Calculated properties

Formula	Space group	Case	Theory	Remark	Result
Ir$_3$Mo	P6$_3$/mmc	monocrystalline, zero surface specularity, mean over crystallographic orientations	r2SCAN + SOC + a Boltzmann size-effect model	not checked against measurements; its bulk resistivity comes from a calculation that missed its lab check	film resistivity ρ at t = 5 nm, T = 295 K 27.4 μΩ-cm; film resistivity ρ at t = 10 nm, T = 295 K 22.3 μΩ-cm; film resistivity ρ at t = 20 nm, T = 295 K 19.7 μΩ-cm; film resistivity ρ at t = 50 nm, T = 295 K 18.2 μΩ-cm
the gas-phase dissociative electron attachment e⁻ + nPrOH → C2H5 + CH2OH⁻	-	parent molecule: 1-propanol	CCSD(T)//ωB97X-D3(BJ)	not checked against measurements	E$_{th}$ (thermochemical, 0 K) 3.83 eV
In-Ga-Zn oxide (amorphous, 1:2:1 metal atomic ratio)	-	O atom (bonded to 1 In, 1 Ga and 2 Zn at 1.90 to 2.21 Å), defect-free, melt-quenched sample 4	HSE06 on r2SCAN geometries	such values missed their lab check; a learned potential made the glass	¹⁷O QCC (C_Q) 2.86 MHz
amorphous Ga2O3	-	O atom (bonded to 3 Ga; to 4 Ga without the defect; 2.45 Å from the defect) at an O vacancy holding one H (charge -1; as H on metal; the missing O was bonded to 4 Ga; nearest metals Ga at 1.2 Å, Ga at 1.5 Å, Ga at 3.2 Å, Ga at 3.4 Å and Ga at 3.4 Å)	LAK on r2SCAN geometries	such values missed their lab check; a learned potential made the glass; metals trap two of the electrons, and in HSE06 such forms are almost never as stable as charge +1	¹⁷O QCC (C_Q) 5.05 MHz
amorphous HfO2 with 6.7 OH per nm²	-	reaction MoO2Cl2 → MoO2Cl* + Cl* at a full inhibitor layer of butanethiol (bound by BuSH + OH* → C4H9S* + H2O; 3.3 per nm²), less one molecule per cell,, 1.19 nm² cell	ωB97M-V//r2SCAN+rVV10	not checked against measurements; from a constrained structure, not a true saddle; one patch of a glass that a learned potential made	apparent activation energy relative to the separated reactants -1.05 eV; ΔE‡ (from the adsorbed state) 0.19 eV; ΔE$_{TS}$ = E$_{TS}$(with inhibitor) − E$_{TS}$(without inhibitor), best site on each surface 0.55 eV
substrate-free Hf$_{0.5}$Zr$_{0.5}$O$_2$ film 8 cation layers thick, cut parallel to the ($\bar{1}$01) plane of the monoclinic P21/c crystal	-	alternating Hf and Zr planes, 1 O adsorbed as peroxide on each surface per 35 Å² cell	r2SCAN+rVV10	not checked against measurements	avg. cation Bader charge, cation layer no. 1 from higher-vacuum-level surface 2.60 e; avg. cation Bader charge, cation layer no. 2 from higher-vacuum-level surface 2.67 e; avg. cation Bader charge, cation layer no. 3 from higher-vacuum-level surface 2.66 e; avg. cation Bader charge, cation layer no. 4 from higher-vacuum-level surface 2.66 e; avg. cation Bader charge, cation layer no. 5 from higher-vacuum-level surface 2.66 e; avg. cation Bader charge, cation layer no. 6 from higher-vacuum-level surface 2.66 e
β-Ga$_2$O$_3$ (space group C2/m) doped with 3.2×10²¹ cm⁻³ Sb (8.33% substitution on the Ga sublattice)	-	periodically repeated neutral dopants, site with 6 O neighbors and point symmetry m, r2SCAN lattice constants of the pristine host, no SOC	HSE06 on r2SCAN geometries	not checked against measurements	mean energy of the Sb p level in the conduction band (above the valence band edge) 7.41 eV; bottom of the Sb p level in the conduction band (above the valence band edge) 6.79 eV; top of the Sb p level in the conduction band (above the valence band edge) 8.11 eV; filling of the Sb p level in the conduction band 0.0 %; share on Sb of the Sb p level in the conduction band 35 %
SrTiO$_3$ with the perovskite structure	-	I4cm film in (001) orientation, strained -2% along both in-plane directions	GGA-PBEsol	not checked against measurements	lowest optical phonon frequency at q = 0 (20-atom cell, no non-analytic correction) 89 cm-1; frequency of the hardest optical Γ mode in the 20-atom cell with no LO-TO correction 836 cm-1
pseudomorphic Pd overlayer on Rh(110)	-	-	r2SCAN+rVV10	this method missed its lab check on wetting; the slab's magnetism may be an artefact; this method wrongly makes the bulk metal magnetic	per-atom energy of deposited monolayer 1 relative to the unstrained bulk metal (negative if the film wets the substrate) -0.33 eV; incremental formation energy per atom of layer 2 vs. unstrained bulk metal -0.07 eV; incremental formation energy per atom of layer 3 vs. unstrained bulk metal 0.06 eV; formation energy of the first monolayer per unit area, from the bulk metal and the bare substrate -0.52 J/m^2
Y + In system (two neutral atoms in free space)	-	lowest state found, referenced to the free atoms	scalar-relativistic ωB97M-V	not checked against measurements	E$_{int}$ at R = 1.3 Å 68.63 eV; E$_{int}$ at R = 1.4 Å 47.29 eV; E$_{int}$ at R = 1.5 Å 32.65 eV; E$_{int}$ at R = 1.6 Å 22.59 eV; E$_{int}$ at R = 1.8 Å 10.85 eV; E$_{int}$ at R = 2 Å 5.031 eV
zinc- and hafnium-codoped wurtzite AlN, with 16.7% and 16.7% of cation sites occupied, respectively	-	(0001) film, equibiaxial strain +3%, one SQS realization, cell contents Al$_{32}$Zn$_8$Hf$_8$N$_{48}$	LDA	not checked against measurements	static dielectric constant perpendicular to c at fixed strain 10.41; clamped static relative permittivity along the c axis 15.84
amorphous Si3N4 with 4.3 NH2 and 4.3 NH per nm²	-	reaction N-H* + HfCl4 → N-HfCl3* + HCl at a full inhibitor layer of 2,2,6,6-tetramethyl-3,5-heptanedione (enol) (bound by Hthd + NH2* → C11H19O2* + NH3; 1.7 per nm²), 1.16 nm² cell	optB88-vdW//r2SCAN+rVV10	not checked against measurements; a higher saddle may lie on the way; its edge-sharing tetrahedra may be unusually reactive; one patch of a glass that a learned potential made; the slab has a lower form	apparent activation energy relative to the separated reactants 2.27 eV; ΔE‡ (from the adsorbed state) 2.83 eV; ΔE$_{TS}$ = E$_{TS}$(with inhibitor) − E$_{TS}$(without inhibitor), best site on each surface 3.49 eV